Computed values

HSE06 ΔSCF on r²SCAN+rVV10 geometries gives an O atom (in C12H9Co2O6; bonded to C, and to Si of the surface; O-C 1.32 Å, O-surface Si 1.69 Å; one of 2 alike) of reacted dicobalt hexacarbonyl tert-butylacetylene (split into C12H9Co2O6 (on N and Si) and H (on N)) on bare β-Si3N4 (0001) surface (coverage 0.67 per nm²) (remark: not checked against measurements; the surface is metastable, as it has a lower form; other products may be lower) a core-level O 1s binding-energy shift (relative to O bonded to C in gaseous CCTBA) of -1.74 eV.

HSE06 ΔSCF on r²SCAN geometries gives an O atom (neighbours Ga at 1.87 Å (which has 4 O), Ga at 1.99 Å (5 O), In at 2.06 Å (4 O); 3.91 Å from the defect) at an O vacancy (charge 0; the missing O was bonded to 3 Ga; nearest metals Ga at 1.4 Å, Ga at 1.9 Å, Ga at 2.3 Å, In at 3.4 Å and Ga at 3.7 Å) in amorphous In-Ga oxide (In:Ga = 1:1) (remark: not checked against measurements; a learned potential made the glass) an O 1s binding energy relative to the average for oxygen in the defect-free film of -0.27 eV.

HSE06 ΔSCF predicts that an O atom (bonded to 3 Si at 1.77 to 1.87 Å; 0.7 Å from the defect's centre; 3.2 Å into the amorphous Si2N2O from the interface) at an N vacancy (charge +1; 2.7 Å into the amorphous Si2N2O from the interface) in a stack of Si2N2O on (001) silicon (remark: atoms' shifts narrowly missed their lab check; one small model of the interface; atoms move off their sites) has an O 1s binding energy shift with respect to the same atom without the defect of 2.08 eV.

r²SCAN ΔSCF on HSE06 geometries gives an O atom (bonded to 1 Zn at 1.98 Å and 3 In at 2.14 to 2.36 Å; 4.6 Å from the defect's centre; 2.5 Å into the amorphous In3GaZn2O8 from the interface) at an O vacancy (charge +2; 5.2 Å into the amorphous In3GaZn2O8 from the interface) in a stack of a-Al2O3/a-In3GaZn2O8 stack (remark: atoms' shifts narrowly missed their lab check; one small model of the interface; includes a wider rearrangement of the stack) an O 1s binding energy shift with respect to the same atom without the defect of 0.61 eV.

PBEsol ΔSCF on r²SCAN geometries gives Mg-site Rh (Rh_Mg) in magnesium oxide [Fm-3m, #225] (charge +1, atom: O with 1 Rh at 2.08 Å and 5 Mg at 2.12 to 2.15 Å, 2.1 Å from the defect) (remark: such values missed their lab check; less sure, as charge may have moved towards the hole) an O 1s core-level shift relative to the perfect crystal of 0.81 eV.

r²SCAN ΔSCF gives an O atom (neighbours Zn at 1.95 Å (which has 4 O), Zn at 1.98 Å (4 O), In at 2.13 Å (5 O), Zn at 2.21 Å (4 O); 2.35 Å from the defect) at an O vacancy (charge +2; the missing O was bonded to 2 In and 2 Zn; nearest metals In at 2.2 Å, Zn at 2.5 Å, Zn at 2.5 Å, Zn at 2.9 Å and Zn at 3.2 Å) in a-In–Ga–Zn–O with cation ratio In:Ga:Zn = 5:1:6 (remark: not checked against measurements; a learned potential made the glass; includes a lasting rearrangement of the glass; without the cell's charged background, about 0.2 eV higher per unit of positive charge) an O 1s binding energy relative to the average for oxygen in the defect-free film of 0.91 eV.

r²SCAN ΔSCF on r²SCAN+rVV10 geometries gives an O atom (bonded to H and C, and to La of the surface; donating an H bond to O) of intact adsorbed acetylacetone (enol) on clean h-La2O3(0001) surface (coverage 0.83 per nm²) (remark: not checked against measurements; at best metastable, as a reacted form is lower; a little less sure, as it converged slowly) a ΔEB(O 1s) relative to O bonded to H and C in the free Hacac molecule of -2.01 eV and a final-state (screening) part of the O 1s shift (relative to O bonded to H and C in gaseous Hacac) of -1.20 eV.

r²SCAN ΔSCF on HSE06 geometries predicts that an O atom (bonded to 1 Si at 1.65 Å, 1 Hf at 2.08 Å and 1 Zr at 2.31 Å; 3.2 Å from the defect's centre; 0.9 Å into the orthorhombic Hf0.5Zr0.5O2 from the interface) at an O vacancy (charge +2; 1.9 Å into the amorphous SiO2 from the interface) in a stack of o-Hf0.5Zr0.5O2(100) on a-SiO2 (remark: atoms' shifts narrowly missed their lab check; one small model of the interface; the alloy is an ordered stand-in; includes a wider rearrangement of the stack; atoms move off their sites; the defect has rebonded away from its first site) has an O 1s binding energy shift with respect to the same atom without the defect of 1.44 eV.

HSE06 ΔSCF on r²SCAN geometries gives the O–Si complex (O_N–Si_B) in h-boron nitride [P63/mmc, #194] (at the measured lattice, charge 0, atom: O with 2 B at 1.44 Å and 1 Si at 1.91 Å, part of the defect) (remark: such values missed their lab check) an O 1s binding energy minus that of oxygen substituting for nitrogen in charge state +1 of -2.72 eV.

r²SCAN ΔSCF predicts that an O atom (neighbours Zn at 1.97 Å (which has 4 O), In at 2.12 Å (6 O), In at 2.21 Å (6 O), In at 2.29 Å (3 O); 3.16 Å from the defect) at an O vacancy (charge 0; the missing O was bonded to 3 In; nearest metals In at 1.6 Å, In at 1.9 Å, In at 2.1 Å, In at 3.6 Å and In at 3.6 Å) in a-InZnO (In:Zn = 5:1) (remark: not checked against measurements; a learned potential made the glass) has an O 1s binding energy relative to the average for oxygen in the defect-free film of 0.58 eV.

r²SCAN ΔSCF predicts that the O atom (of those within 4 Å) whose 1s level changes most at an O vacancy holding one H (charge +1) in a-In–Ga–Zn–O with cation ratio In:Ga:Zn = 4:1:1 (remark: not checked against measurements; a learned potential made the glass; without the cell's charged background, about 0.2 eV higher per unit of positive charge; some sites include a lasting rearrangement of the glass) has an avg. ΔBE(O 1s) (4 sites bonded to 4 In, vs. mean O BE of the defect-free film) of 0.18 eV.

r²SCAN ΔSCF predicts that an O atom (neighbours Ga at 1.86 Å (which has 3 O), Ga at 1.89 Å (4 O), Zn at 1.99 Å (4 O); H at 2.16 Å; 2.16 Å from the defect) at an O vacancy with one H 3.9 Å away (charge -1; as H on metal; the missing O was bonded to 3 Ga; the metals nearest to the vacant site are Ga at 1.3 Å, Ga at 1.5 Å, Zn at 1.8 Å, Zn at 3.2 Å and Zn at 3.3 Å) in a-GaZnO (Ga:Zn = 1:1) (remark: not checked against measurements; a learned potential made the glass; metals trap two of the electrons; without the cell's charged background, about 0.2 eV higher per unit of positive charge) has an O 1s binding energy relative to the average for oxygen in the defect-free film of -0.24 eV.

PBEsol ΔSCF on r²SCAN+rVV10 geometries predicts that an O atom (in C4FeO4; bonded to C; O-C 1.14 Å; one of 2 alike) of the adsorbed product of the step Fe(CO)5 → Fe(CO)4* + CO on (101)-oriented α-cristobalite SiO2 with a single-silanol surface concentration of 4.9 × 10¹⁴ cm⁻² (coverage 0.61 per nm²) (remark: not checked against measurements; the product may have lower forms; less sure, as electrons probably drifted into a level that the hole pulls down) has a core-level O 1s binding-energy shift relative to O bonded to C in gaseous Fe(CO)5, a mean over 5 such atoms of -0.95 eV.

HSE06 ΔSCF on r²SCAN+rVV10 geometries predicts that an O atom (in C2H5O; bonded to C, and to Al of the surface; accepting an H bond from O) of reacted EtOH (split into C2H5O (on Al) and H (on O)) on clean surface of Al2O3 in the amorphous phase (coverage 0.90 per nm²) (remark: not checked against measurements; one small patch, and a learned potential made the glass; other products may be lower) has a core-level O 1s binding-energy shift relative to O bonded to H and C in gaseous EtOH of -1.75 eV.

PBEsol ΔSCF on r²SCAN+rVV10 geometries predicts that an O atom (in C14H20HfO; bonded to C and Hf) of reacted Hf(MeCp)2Me(OMe) (rearranged) on uncovered (110) face of molybdenum (coverage 0.65 per nm²) (remark: not checked against measurements; other products may be lower) has a core-level O 1s binding-energy shift (relative to O bonded to C and Hf in gaseous Hf(MeCp)2Me(OMe), after adding the adsorbate-free surface's work function) of -0.43 eV.

HSE06 ΔSCF predicts that an O atom (bonded to 2 Si at 1.67 Å with an angle of 164°; 2.7 Å from the defect's centre; 2.8 Å into the amorphous SiO2 from the Si/SiO2 interface at the channel's lower face) at interstitial H (charge +1; 2.8 Å into the amorphous SiO2 from the SiO2/Hf0.5Zr0.5O2 interface nearest the channel's lower face) in a stack of Hf0.5Zr0.5O2/SiO2 bilayer on (001) silicon (remark: atoms' shifts narrowly missed their lab check; one small model of the interface) has an O 1s binding energy shift with respect to the same atom without the defect of 0.41 eV.

r²SCAN ΔSCF gives an O atom (neighbours Ga at 1.99 Å (which has 4 O), In at 2.16 Å (5 O), In at 2.20 Å (5 O), In at 2.28 Å (4 O); 3.99 Å from the defect) at an O vacancy (charge 0; the missing O was bonded to 3 In; nearest metals In at 1.7 Å, In at 2.0 Å, In at 2.2 Å, In at 3.2 Å and In at 3.3 Å) in a-InGaO (In:Ga = 2:1) (remark: not checked against measurements; a learned potential made the glass) an O 1s binding energy relative to the average for oxygen in the defect-free film of 0.51 eV.

HSE06 ΔSCF on r²SCAN geometries predicts that an O atom (of a hydroxyl; neighbours Zn at 1.95 Å (which has 4 O), Zn at 1.99 Å (4 O), Zn at 2.10 Å (4 O); H at 1.023 and 2.28 Å; 1.02 Å from the defect) at two interstitial H from a split H2 (charge 0; as one H on metal and a hydroxyl; the metals nearest to either H are In at 1.9 Å, Zn at 2.4 Å, Zn at 2.4 Å, Zn at 2.5 Å and Zn at 2.5 Å) in amorphous In-Ga-Zn oxide (In:Ga:Zn = 2:1:2) (remark: a learned potential made the glass) has an O 1s binding energy relative to the average for oxygen in the defect-free film of 1.37 eV.

r²SCAN ΔSCF on HSE06 geometries gives an O atom (bonded to 2 Si at 1.65 to 1.68 Å with an angle of 137°; 2.9 Å from the defect's centre; 0.5 Å into the Si from the interface) at a Si vacancy (charge 0; 2.1 Å into the Si from the interface) in a stack of SiO2/Si(001) under 1.5% biaxial compressive strain (remark: atoms' shifts narrowly missed their lab check; one small model of the interface) an O 1s binding energy shift with respect to the same atom without the defect of -0.24 eV.

HSE06 ΔSCF on r²SCAN geometries predicts that an O atom (neighbours Ga at 1.84 Å (which has 4 O), Zn at 1.84 Å (3 O), Ga at 1.87 Å (4 O); 3.2 Å from the defect) at an O vacancy (charge +2; the missing O was bonded to 2 Ga and 1 Zn; nearest metals Ga at 1.8 Å, Zn at 1.9 Å, Ga at 2.7 Å, In at 3.1 Å and Zn at 3.1 Å) in a-In–Ga–Zn–O with cation ratio In:Ga:Zn = 1:3:6 (remark: not checked against measurements; a learned potential made the glass; without the cell's charged background, about 0.2 eV higher per unit of positive charge) has an O 1s binding energy relative to the average for oxygen in the defect-free film of 0.79 eV.

r²SCAN ΔSCF predicts that an O atom (neighbours Ga at 1.85 Å (which has 5 O), In at 2.05 Å (5 O), In at 2.12 Å (5 O); 2.39 Å from the defect) at an O vacancy (charge +2; the missing O was bonded to 3 In and 1 Ga; nearest metals In at 2.2 Å, Ga at 2.2 Å, In at 2.3 Å, In at 2.5 Å and In at 3.3 Å) in a-InGaO (In:Ga = 3:1) (remark: not checked against measurements; a learned potential made the glass; the structure isn't a minimum in HSE06; without the cell's charged background, about 0.2 eV higher per unit of positive charge) has an O 1s binding energy relative to the average for oxygen in the defect-free film of 0.48 eV.

PBEsol ΔSCF on HSE06 geometries gives an O atom (bonded to 2 Si at 1.59 to 1.60 Å with an angle of 133°; 3.0 Å from the defect's centre; 1.8 Å into the amorphous SiO2 from the interface at the C face (000-1) of 4H-SiC) at a C dangling bond (backed by three Si) with added F (charge 0; 0.2 Å into the 4H-SiC from the interface at the C face (000-1) of 4H-SiC) in a stack of SiO2/4H-SiC structure with polar interfaces (remark: atoms' shifts narrowly missed their lab check; one small model of the interface) an O 1s binding energy shift with respect to the same atom without the defect of -0.20 eV, an O 1s ΔBE, initial-state part (with defect minus without, same atom) of -0.25 eV and a final-state component of the O 1s CLS vs. the same atom in the defect-free cell of 0.05 eV.

PBEsol ΔSCF on r²SCAN geometries gives Y-site Bi (Bi_Y) in cubic yttrium oxide (charge -2, on the Y site with 6 O at 2.25 to 2.33 Å, atom: O with 3 Y at 2.15 to 2.26 Å and 1 Bi at 2.46 Å, 2.5 Å from the defect) (remark: such values missed their lab check) an O 1s core-level shift relative to the perfect crystal of -0.94 eV.

r²SCAN ΔSCF on HSE06 geometries predicts that an O atom (bonded to 3 La at 2.25 to 2.35 Å; 3.8 Å from the defect's centre; 6.1 Å into the amorphous La2O3 from the interface) at an O vacancy (charge 0; 3.5 Å into the amorphous La2O3 from the interface) in a stack of a-La2O3/a-HfO2 stack (remark: atoms' shifts narrowly missed their lab check; one small model of the interface; includes a wider rearrangement of the stack; atoms move off their sites; the atoms were relaxed in a higher electronic state) has a ΔEB(O 1s) referenced to the average line position inside the a-La2O3 layer without the defect of -0.12 eV.

HSE06 ΔSCF on r²SCAN+rVV10 geometries predicts that an O atom (in C2F3O2; bonded to C, and to Ga of the surface; one of 2 alike) of the adsorbed product of the step OH* + CF3COOH → O2CCF3* + H2O on hydroxyl-covered β-Ga2O3(010) slab with 5.8 terminal and 5.8 bridging OH per nm² of surface (coverage 0.73 per nm²) (remark: not checked against measurements; the product may have lower forms) has a ΔBE(O 1s) vs. O bonded to C in CF3COOH(g) of -1.96 eV.

r²SCAN ΔSCF predicts that an O atom (neighbours Ga at 1.86 Å (which has 4 O), Zn at 2.07 Å (4 O), Zn at 2.19 Å (4 O), In at 2.20 Å (5 O); 2.89 Å from the defect) at an O vacancy (charge 0; the missing O was bonded to 1 In, 1 Ga and 2 Zn; nearest metals Zn at 1.8 Å, In at 1.9 Å, Zn at 1.9 Å, Ga at 2.5 Å and Zn at 3.4 Å) in a-In–Ga–Zn–O with cation ratio In:Ga:Zn = 1:1:2 (remark: not checked against measurements; a learned potential made the glass) has an O 1s binding energy relative to the average for oxygen in the defect-free film of 0.77 eV.

RPBE ΔSCF on r²SCAN+rVV10 geometries predicts that an O atom (bonded to 2 O, and to Ti of the surface) of intact adsorbed O3 on TiN(111) with NH adsorbed at 100% of the lattice positions that the next N atoms would occupy (coverage 1.08 per nm²) (remark: not checked against measurements; an idealized termination; at best metastable, as a reacted form is lower; a bond of the surface opens) has a core-level O 1s binding-energy shift (relative to O bonded to 2 O in gaseous O3, after adding the adsorbate-free surface's work function) of -10.68 eV.

LAK ΔSCF on r²SCAN geometries predicts that an O atom (of a hydroxyl; neighbours Ga at 1.92 Å (which has 4 O), Zn at 2.01 Å (4 O), Zn at 2.28 Å (5 O); H at 1.025 Å; 1.02 Å from the defect) at interstitial H (charge +1; as a hydroxyl; nearest metals Ga at 2.2 Å, Ga at 2.4 Å, Zn at 2.5 Å, Zn at 2.7 Å and Zn at 2.9 Å) in amorphous Ga-Zn oxide (Ga:Zn = 1:2) (remark: a learned potential made the glass; without the cell's charged background, about 0.2 eV higher per unit of positive charge) has an O 1s binding energy relative to the average for oxygen in the defect-free film of 1.21 eV.

r²SCAN ΔSCF gives an O atom (neighbours Ga at 1.81 Å (which has 4 O), Ga at 1.85 Å (4 O), Ga at 2.17 Å (4 O); 2.59 Å from the defect) at an O vacancy with one H 2.6 Å away (charge -1; as H on metal; the missing O was bonded to 3 Ga; the metals nearest to the vacant site are Ga at 1.4 Å, Ga at 1.6 Å, Ga at 2.2 Å, Ga at 3.4 Å and Zn at 3.4 Å) in a-GaZnO (Ga:Zn = 2:1) (remark: not checked against measurements; a learned potential made the glass; metals trap two of the electrons; without the cell's charged background, about 0.2 eV higher per unit of positive charge) an O 1s binding energy relative to the average for oxygen in the defect-free film of -0.20 eV.

r²SCAN ΔSCF predicts that an O atom (neighbours Ga at 1.83 Å (which has 4 O), Ga at 1.91 Å (4 O), Zn at 1.99 Å (4 O); 2.49 Å from the defect) at interstitial H (charge -1; as H on metal; nearest metals Ga at 1.6 Å, Ga at 2.3 Å, Ga at 2.8 Å, Ga at 2.9 Å and Zn at 3.0 Å) in amorphous Ga-Zn oxide (Ga:Zn = 5:1) (remark: not checked against measurements; a learned potential made the glass; usually not the lowest form at this charge; without the cell's charged background, about 0.2 eV higher per unit of positive charge) has an O 1s binding energy relative to the average for oxygen in the defect-free film of -0.31 eV.

HSE06 ΔSCF on r²SCAN geometries predicts that an O atom (neighbours Ga at 1.86 Å (which has 4 O), Ga at 1.87 Å (5 O), In at 2.17 Å (6 O); 2.9 Å from the defect) at an O vacancy holding one H (charge +1; as H on metal; the missing O was bonded to 1 In, 1 Ga and 1 Zn; nearest metals Zn at 1.8 Å, In at 2.0 Å, Ga at 2.5 Å, Ga at 3.3 Å and In at 3.7 Å) in a-InGaZnO4 (cooling rate 3 K/ps) (remark: not checked against measurements; a learned potential made the glass; without the cell's charged background, about 0.2 eV higher per unit of positive charge) has an O 1s binding energy relative to the average for oxygen in the defect-free film of -0.08 eV.

PBEsol ΔSCF on HSE06 geometries predicts that an O atom (bonded to 2 Al at 1.76 to 1.82 Å and 1 Ga at 1.96 Å; 0.9 Å into the amorphous Al2O3 from the interface) in a stack of a-Al2O3/a-InGaZnO4 stack (remark: atoms' shifts narrowly missed their lab check; one small model of the interface) has a ΔEB(O 1s) referenced to the average line position inside the a-Al2O3 layer of -0.57 eV, an initial-state contribution to the O 1s core-level shift relative to the mean line inside the amorphous Al2O3 of -0.24 eV and a core-hole screening contribution to the O 1s shift with respect to the average line in the interior of the amorphous Al2O3 of -0.33 eV.